tetragonal TaPt8 [I4/mmm, #139] / BEEF-vdW / density of states within about 0.2 eV of the Fermi level: 0.921 states/eV per atom
anti-NiAs-type niobium nitride, pressure: 1.5 GPa, input prototype: NiAs / rSCAN (remark: doubtful: it includes the strain energy of another functional's geometry) / enthalpy relative to the P63/mmc structure: -35.92 meV/atom
trigonal Pb2Cd3SnS6 [P3m1, #156] / GGA-PBEsol / volume: 22.2 Å³ per atom
tetragonal TaRuCo2 [P4/mmm, #123], +2.4% [100] uniaxial strain / BEEF-vdW / volume: 13.2 Å³ per atom